{"formula": "InCuDy", "sg": "P6̄2m, hexagonal", "xc": "DFT (r2SCAN)", "remark": "metallic, and in good metals electrons carry most of the heat", "electron thermal conductivity k_e at 300 K (WF law) [W m-1 K-1]": 27, "B/G": 1.92, "longitudinal sound velocity v_L [km/s]": 3.98, "shear wave velocity [km/s]": 2.21, "average sound velocity [km/s]": 2.46, "T_D [K]": 267, "minimum phonon thermal conductivity [W m-1 K-1]": 0.62}
{"formula": "Sn₄Zn₄Ca₃", "sg": "Immm, orthorhombic", "xc": "DFT (r2SCAN)", "density of electronic states at ε_F [per eV per atom]": 0.16}
{"formula": "Ba2GaTaO6", "sg": "Fm-3m", "xc": "DFT (r2SCAN)", "electron DOS mass m_de [m₀]": 6.3, "effective density of states for electrons at T = 300 K [cm^-3]": 3.9e+20, "energy of the next conduction band above the lowest one [eV]": 0.00, "effective hole mass [m₀]": 2.0, "effective hole mass for density of states calculations [m₀]": 6.9, "effective density of states in the valence band at 300 K [cm^-3]": 4.5e+20}
{"formula": "CuMnSb₂", "sg": "P3̄m1, trigonal", "case": "Mössbauer hyperfine parameters of 121Sb", "xc": "DFT (r2SCAN)", "Sb Mössbauer isomer shift with respect to InSb [mm/s]": -0.56, "Sb quadrupole coupling constant [mm/s]": -4.27, "electric field gradient V_zz at Sb [×10²¹ V/m²]": 9.74, "asymmetry parameter of the electric field gradient at Sb": 0.00}